Simulation summary

tetragonal Mg2ZnO3 (P42/mmc, no. 131), Cd_{Zn} defect, 1 of 8 replaced by HSE06 hybrid DFT -> calculated maximum gap around the Fermi energy 3.606 eV, calculated energy gap between occupied and unoccupied states 3.606 eV
rhombohedral ordered Cd0.25Hg0.75Se0.75Te0.25 (R3m, no. 160), Te_{Cd}[0] defect, supercell size: 32 atoms by r2SCAN+D3(BJ) (remark: doubtful) -> total magnetic moment per cell 0.250 μB, largest local spin magnetic moment μ_spin 0.069 μB
cobalt, slab cut parallel to the (0001) plane, ~10 Å thick by DFT-LDA -> electron work function 5.4 eV
NbFeSe2 (P21/c), Ru substituting for Fe, 1 in 8 by r2SCAN+D3(BJ) -> near-Fermi-level density of states (DOS, window half-width ≈ 0.4 eV) 0.382 states/eV per atom, spin polarisation of the electronic states near the Fermi level -10.85 %, total magnetic moment per cell 14.96 μB, largest local spin magnetic moment μ_spin 2.848 μB
hexagonal MnPt3 (P63/mmc, no. 194), (0001) surface, thickness t = 4.5 Å by r2SCAN meta-GGA -> average nearest-neighbour interatomic distance 2.717 angstrom, z_max − z_min of the slab's atomic positions 2.335 angstrom, minimum distance between any two atoms 2.703 angstrom
orthorhombic tin sesquiselenide (Pnma, no. 62), (001) surface, thickness t = 14.3 Å by HSE06 hybrid DFT (remark: doubtful: it includes the strain energy of another functional's geometry) -> γ_surf 0.0 J/m²
CrRu3 (P63/mmc) by r2SCAN meta-GGA -> volume 13 Å³/atom
Y4PdCu2Zn, slab cut parallel to the (11-20) plane, approximately 7 Å thick, {110} in cubic notation, with lithium replacing the outermost copper by HSE06 hybrid DFT -> net magnetization 0.2 μ_B/atom